Simulation summary

Compound	Symmetry	Functional	Remark	Result
Ca$_{2}$BN$_{2}$Cl	R$\bar{3}$m, no. 166	LDA	doubtful	hole mass (harmonic mean over directions) 3.810 m_e
CsTaTeO$_{6}$	P312, no. 149	PBEsol	-	hole mass (harmonic mean over directions) 1.767 m_e; shear modulus (Hill average) 21.54 GPa; Young's modulus (Hill average) 56.77 GPa; elastic constant C11 148.8 GPa; elastic constant C12 85.32 GPa